Computed values

| compound | symmetry | system | functional | remark | result |
|---|---|---|---|---|---|
| Ba2IrO4 | I4/mmm | (100) surface, 10.0 Å film | SCAN+rVV10 | - | work function 3.2 eV |
| BC8 Si | - | As substitutional, 1/64 substitution | r²SCAN+rVV10 | - | substitution energy 0.3 eV |
| As$_{6}$Ga$_{7}$P | R3m | - | r2SCAN | - | lattice constant a 3.986 Å; lattice constant c 68.35 Å |
| Lu$_{2}$MoO$_{6}$ | I$\bar{4}$2m | (101) surface plane, 3.9 Å slab | PBEsol | - | surface energy 0.6 J/m² |
| CrSnO2 | P63/mmc | - | r²SCAN+rVV10 | doubtful | density of states within about 0.4 eV of the Fermi level 0.125 states/eV per atom |
| Ag$_{2}$GeS$_{2}$Se | Cmc2$_{1}$ | (110) surface plane, 18.0 Å slab | vdW-DF3-opt2 | doubtful: it includes the strain energy of another functional's geometry | surface energy 0.4 J/m² |
| F$_{6}$PbZn | R$\bar{3}$ | (10$\bar{1}$0) surface plane, 7.6 Å slab | r2SCAN | - | electron affinity 7.8 eV |
| Ti3Sn | Pm-3m | Cr substituting for Sn, 1 in 8 | r2SCAN | - | density of states within about 0.4 eV of the Fermi level 1.236 states/eV per atom |
| AsCoTe | P2$_{1}$3 | Se incorporated on the As sublattice, 1/16 substitution | LDA | doubtful: it includes the strain energy of another functional's geometry | substitution energy 0.0 eV |
| V2Pt3Zn | P4/mmm | (110) surface, 3.8 Å film | PBEsol | - | calculated band gap 0.0 eV |
| CoTeBr | C2/m | - | N12-SX | - | calculated band gap 1.4 eV |
| AlAu | P$\bar{6}$m2 | - | r2SCAN | - | density of states within about 0.4 eV of the Fermi level 0.284 states/eV per atom |
| CuNi$_{3}$SbSn$_{2}$ | Cm | (010) surface plane, 4.0 Å slab | BEEF-vdW | doubtful: it includes the strain energy of another functional's geometry | surface energy 1.0 J/m² |
| S$_{3}$SeSnTi | Pm | - | HSE06+D3 | - | mean spacing of the layers 6.078 Å |
| MgO$_{8}$Sr$_{2}$V$_{2}$ | R$\bar{3}$m | - | MGGAC | doubtful | hole mass (harmonic mean over directions) 1.928 m_e |
| CdPb$_{4}$S$_{4}$Te | Immm | - | LMBJ | doubtful | mean electron effective mass 0.25 electron masses |
| YbBr2 | Pnnm | - | sX-LDA | 4f levels left out | calculated band gap 5.2 eV |
| K2CuNbS4 | Fddd | - | GW (G₀W₀@r²SCAN) | - | calculated widest gap near the Fermi level 3.444 eV; calculated gap between filled and empty levels 3.444 eV |
| F$_{6}$K$_{2}$NaZn | Fm$\bar{3}$m | (110) surface plane, 11.7 Å slab | HSE06 | - | calculated band gap 0.0 eV |
| AuBa$_{2}$Cu | R3m | - | HSE06 | doubtful: it includes the strain energy of another functional's geometry | formation energy -0.4 eV per atom |
| AlCo$_{5}$NbTi | P4/mmm | neutral Nb-on-Al antisite, 32-atom host supercell, chemical potentials taken from the elemental phases | PBEsol | - | formation energy 2.5 eV |
| In2F3 | C2/m | (010) surface, 8.6 Å film | PBEsol | - | ionization potential 5.1 eV |
| Al$_{3}$Pt | Pnma | (100) surface plane, 6.8 Å slab | mBEEF | doubtful | work function 4.2 eV |
| Bi | P6$_{3}$/mmc | neutral Bi self-interstitial, 32-atom simulation cell | PBEsol+D3 | - | calculated gap between filled and empty levels 0.000 eV |